Calculations on the reaction Si-O + H2S → Si-SH + H-O of one molecule with one Si-O bond in amorphous silicon oxyfluoride (SiOF) whose F atomic fraction is 7% (represented by Si₃₆F₈O₆₈) (one bond selected for low E_product, r = 1.63 Å, θ(Si–O–Si) = 128°, nearest neighbors of attacked Si: 4 O, of leaving O: 2 Si) with r2SCAN+rVV10 (remark: the glass is a bond-switching model; rough, as the saddle's unstable mode wasn't resolved) yield a zero-point energy correction to the transition-state energy relative to the free gas and the empty glass of 0.14 eV.
With r2SCAN+rVV10, we obtain for the reaction Si-O + NH3 → Si-NH2 + H-O of one molecule with one Si-O bond in amorphous ZrSiO4 (at one 1.64 Å bond picked as typical, with the attacked Si bonded to 4 O, and the leaving O to 2 Si at an angle of 120° to the bond) (remark: a learned potential made the glass; other bonds change too; the highest of 2 saddles) a zero-point energy correction to the transition-state energy relative to the free gas and the empty glass of 0.05 eV.
With r2SCAN+rVV10, we obtain for the reaction H2(g) + C2H5* → H* + C2H6(g) (exchange with a surface group; the molecule's H atom bonds to the surface group's C atom, and the rest of the molecule stays on the surface) at a surface Al atom on H-passivated AlN(0001), except at the reaction site (three out of four top-layer atoms carry H, as does an Al next to the site, 1.00 nm² simulation cell) a ZPE correction to the apparent activation barrier, measured from the separated reactants of 0.14 eV.